At the DFT-HSE06 level, MgHgZn2Te4 (space group Amm2) (-1% biaxial strain in the (010) plane) shows a largest Mg–ligand distance in the first coordination shell of 2.779 Å and an ε_zz (z normal to the (010) plane) of 0.800 %.

According to DFT-HSE06, MgPb3S4 (space group No. 12) (-1% (001) biaxial strain) has a largest Mg–ligand distance in the first coordination shell of 2.701 Å and an ε_zz (z normal to the (001) plane) of 0.689 %.

According to DFT-r2SCAN, Mg3MoN3 (space group No. 63) (+0.8% (001) biaxial strain) has a largest Mg–ligand distance in the first coordination shell of 2.293 Å and an ε_zz (z normal to the (001) plane) of -0.629 %.

According to DFT-PBEsol, inverse spinel dimagnesium titanate (space group No. 74) (+1.5% (010) biaxial strain) has a largest Mg–ligand distance in the first coordination shell of 2.136 Å and an ε_zz (z normal to the (010) plane) of -0.826 %.

According to DFT-r2SCAN, Ba6Sr5CaMg4 (space group C2/m) (+1% biaxial strain in the (010) plane) has a largest Mg–ligand distance in the first coordination shell of 4.292 Å and an ε_zz (z normal to the (010) plane) of -1.023 %.